DFT results

When KF (potassium fluoride) (space group #225) (external pressure of 10 GPa) is calculated with PBE, the average electron effective mass is 0.52 mₑ.
We ran PBE+D4 on Al5GaAs6 (space group #25) (under biaxial strain of +1.5% in the (001) plane) and found that its average electron effective mass is 0.09 mₑ.
When LiAlO2 (lithium aluminate) (space group #92) (under biaxial strain of +0.8% in the (001) plane) is calculated with r2SCAN, the average electron effective mass is 0.48 mₑ.
When 8H-ZnS (space group P63mc) is calculated with r2SCAN, the average electron effective mass is 0.20 mₑ. In the lab, ZnS (hexagonal (C6v)) shows an electron mass of 0.28 m_e (single crystal).